Computed values

Mo(110)-(2×1)-O (θ = 1/2, 3-fold hollow sites), I atom (bonded to C, and to 2 Mo of the surface) of intact adsorbed EtI, surface coverage 0.89 nm⁻² by r2SCAN ΔSCF on r2SCAN+rVV10 geometries (remark: its lab check passed, but had no case like this) -> I 3d5/2 core-level binding energy (CLBE, Fermi-level reference, aligned to one measured peak) 620.54 eV
uncovered (111) face of copper, I atom (bonded to 3 Cu of the surface; one of 4 alike) of reacted SnI4 (split into I2Sn (on Cu) and 2 × I (on Cu)), surface coverage 1.14 nm⁻² by RPBE ΔSCF on r2SCAN+rVV10 geometries (remark: its lab check passed, but had no case like this; other products may be lower) -> I 3d5/2 core-level binding energy (CLBE, Fermi-level reference, aligned to one measured peak) 619.50 eV
gaseous antimony triiodide (SbI3), I atom (bonded to Sb; one of 3 alike), isolated molecule by HSE06 ΔSCF on r2SCAN+rVV10 geometries (remark: its lab check passed, but lacked some of these elements) -> I 3d5/2 core-electron binding energy (CEBE) relative to vacuum after calibration to a single measured line 626.14 eV, I 3d5/2 XPS chemical shift referenced to the I atom bonded to H in the free HI molecule -1.42 eV
dried amorphous SiO2 substrate with exposed, strained silicon sites and 1.4 × 10¹⁴ free OH groups per cm², I atom (in HfI4; bonded to Hf; one of 3 alike) of reacted HfI4 (inserted into a surface Si-O bond), surface coverage 0.69 nm⁻² by PBEsol ΔSCF on r2SCAN+rVV10 geometries (remark: its lab check passed, but had no case like this; one small patch, and a learned potential made the glass; the surface is metastable, as it has a lower form; other products may be lower) -> EB(I 3d5/2) (adsorbate-free surface E_vac = 0, calibrated to one experimental line) 625.34 eV
bare Ru(0001), I atom (bonded to 3 Ru of the surface) of reacted HI (split into I (on Ru) and H (on Ru)), coverage 0.99 per nm² by r2SCAN ΔSCF on r2SCAN+rVV10 geometries (remark: its lab check passed, but had no case like this; other products may be lower) -> I 3d5/2 core-level binding energy (CLBE, Fermi-level reference, aligned to one measured peak) 619.92 eV
bare Si0.5Ge0.5(100) in the p(2×2) buckled-dimer reconstruction, I atom (in H2ISi; bonded to Si, and to Si of the surface) of reacted SiH2I2 (split into H2ISi (on Ge and Si) and I (on Si)), surface coverage 0.82 nm⁻² by r2SCAN ΔSCF on r2SCAN+rVV10 geometries (remark: its lab check passed, but had no case like this; one random arrangement of the alloy; other products may be lower) -> EB(I 3d5/2) (adsorbate-free surface E_vac = 0, calibrated to one experimental line) 625.70 eV
amorphous HfO2 with 6.7 OH per nm², I atom (bonded to Hf, and to Hf of the surface) of intact adsorbed HfI4, coverage 0.84 per nm² by PBEsol ΔSCF on r2SCAN+rVV10 geometries (remark: its lab check passed, but had no case like this; one small patch, and a learned potential made the glass) -> EB(I 3d5/2) (adsorbate-free surface E_vac = 0, calibrated to one experimental line) 623.59 eV
bare RuAl (110) substrate, I atom (bonded to 2 Ru and Al of the surface) of reacted SiH2I2 (split into SiH (on Ru), H (on Ru), I (on Ru) and I (on Al and Ru)), surface coverage 1.00 nm⁻² by PBEsol ΔSCF on r2SCAN+rVV10 geometries (remark: its lab check passed, but had no case like this; other products may be lower) -> I 3d5/2 core-level binding energy (CLBE, Fermi-level reference, aligned to one measured peak) 619.62 eV
Ir(111), with a quarter layer of O in fcc hollows (2×2), I atom (bonded to Hf, and to 3 Ir of the surface) of intact adsorbed HfI4, coverage 0.98 per nm² by RPBE ΔSCF on r2SCAN+rVV10 geometries (remark: its lab check passed, but had no case like this; partly dissociated, with a bond stretched by over 18%; at best metastable, as a reacted form is lower; a bond of the surface opens) -> I 3d5/2 core-level binding energy (CLBE, Fermi-level reference, aligned to one measured peak) 619.76 eV
amorphous Al2O3 with 7.2 OH per nm², I atom (bonded to Ti; accepting an H bond from O; one of 3 alike) of intact adsorbed TiI4, coverage 0.90 per nm² by r2SCAN ΔSCF on r2SCAN+rVV10 geometries (remark: its lab check passed, but had no case like this; one small patch, and a learned potential made the glass; the surface is metastable, as it has a lower form; partly dissociated, with a bond stretched by over 18%; a bond of the surface opens) -> EB(I 3d5/2) (adsorbate-free surface E_vac = 0, calibrated to one experimental line) 623.88 eV
gaseous iodine pentafluoride (IF5), I atom (bonded to 5 F), in the isolated-molecule limit by RPBE ΔSCF on r2SCAN+rVV10 geometries -> I 3d5/2 core-electron binding energy (CEBE) relative to vacuum after calibration to a single measured line 632.93 eV, I 3d5/2 XPS chemical shift referenced to the I atom bonded to H in the free HI molecule 5.37 eV
a-Si3N4 with 4.3 NH2/nm² and 4.3 NH/nm², I atom (in HfI3; bonded to Hf; one of 3 alike) of reacted HfI4 (split into HfI3 (on N) and I (on Si)), surface coverage 0.86 nm⁻² by r2SCAN ΔSCF on r2SCAN+rVV10 geometries (remark: its lab check passed, but had no case like this; one small patch, and a learned potential made the glass; the surface is metastable, as it has a lower form; other products may be lower) -> EB(I 3d5/2) (adsorbate-free surface E_vac = 0, calibrated to one experimental line) 622.43 eV
bare NiAl(110), I atom (bonded to Si; one of 3 alike) of intact adsorbed SiI4, coverage 1.08 per nm² by PBEsol ΔSCF on r2SCAN+rVV10 geometries (remark: its lab check passed, but had no case like this; at best metastable, as a reacted form is lower) -> I 3d5/2 core-level binding energy (CLBE, Fermi-level reference, aligned to one measured peak) 619.95 eV
bare Rh(111), I atom (bonded to 3 Rh of the surface; one of 2 alike) of reacted SiH2I2 (split into SiH (on Rh), H (on Rh) and 2 × I (on Rh)), coverage 1.01 per nm² by r2SCAN ΔSCF on r2SCAN+rVV10 geometries (remark: its lab check passed, but had no case like this; other products may be lower) -> I 3d5/2 core-level binding energy (CLBE, Fermi-level reference, aligned to one measured peak) 619.71 eV